First-principles data

According to DFT (PBEsol), the neutral Hf_Zr defect (next to 2 C and 4 N) in Hf3Zr3CN3 (#1) (30-atom cell, from the pure elements) has a ΔEf of 0.08 eV.
According to DFT (PBEsol), a neutral Ga-on-Zr antisite in Zr2GaSb3 (P-4m2) (24-atom cell, from the pure elements) has a ΔEf of 3.31 eV.
According to DFT-LDA, the neutral Va_Al defect in Ga3AlP2Sb2 (#35) (32-atom cell, from the pure elements) has a ΔEf of 2.57 eV.
At the DFT-LDA level, the neutral S_i defect in Cd5HgS3Se3 (#8) (36-atom cell, from the pure elements) (remark: doubtful: it includes the strain energy of another functional's geometry) shows a ΔEf of 0.65 eV.